Simulation summary

Compound, Symmetry, System, Functional, Remark, Surface energy [J/m2]
tetragonal germanium disulfide, No. 88, (110) slab, r2SCAN, -, 0.1
rocksaline MgN₂W, -, (101̄1) slab, r2SCAN, -, 3.1
triclinic AlCoGeO₅, No. 2, "(2̄14) slab, no spin", r2SCAN, -, 1.8
tetragonal KP₂Ta, No. 122, (001) slab, r2SCAN, -, 0.8
orthorhombic AlInO₃, No. 33, (010) slab, r2SCAN, -, 1.4
V5B12, C2/m, (20-1) surface, r2SCAN, -, 2.6
tetragonal Ca₂F₄LiLu₂NaO₈Si₂, No. 142, (110) slab, r2SCAN, perhaps lowered by a distortion, 1.3
tetragonal La₄Ru, No. 141, (101) slab, r2SCAN, -, 0.7